First-principles data

* CaNiGe2 [Cmcm]: linear response in r2SCAN electron-phonon coupling strength 0.43
* Ti2NbO [Cmmm]: linear response in r2SCAN electron-phonon coupling strength 0.26
* BaRu₂Ge₂ [Fddd, No. 70]: linear response in r2SCAN electron-phonon coupling strength 0.20
* LiSc3Rh4 [R-3m]: linear response in r2SCAN electron-phonon coupling strength 0.13
* B2 YCd [Pm-3m]: linear response in PBEsol electron-phonon coupling strength 0.41
* Tm4Pd3Ge [Pmm2]: linear response in r2SCAN electron-phonon coupling strength 0.47
* ScTi₂N₂ [C2/m, No. 12], spin-orbit: if heavy: linear response in r2SCAN electron-phonon coupling strength 0.41
* ZrNb₅C₄ [C2/m, No. 12]: linear response in r2SCAN electron-phonon coupling strength 0.45
* Sc2MgGa2 [P4/mbm]: linear response in r2SCAN electron-phonon coupling strength 0.41
* Li₂Cu₇Ga₃ [I4/mmm, No. 139]: linear response in r2SCAN electron-phonon coupling strength 0.37
* Sc3PdGa3 [Cmcm], spin-orbit: if heavy: linear response in r2SCAN electron-phonon coupling strength 0.65
* Ti₃AlC₄ [Pm-3m, No. 221]: linear response in PBEsol electron-phonon coupling strength 0.39
* La₃As₂Cl [Immm, No. 71]: linear response in r2SCAN electron-phonon coupling strength 0.31
* Sc₃Mg₂Pd₃ [P6₃/mcm, No. 193]: linear response in r2SCAN electron-phonon coupling strength 0.61
* LaZn2 [Imma]: linear response in r2SCAN electron-phonon coupling strength 0.991
* Hf₂TiN₂ [R-3m, No. 166]: linear response in r2SCAN electron-phonon coupling strength 0.33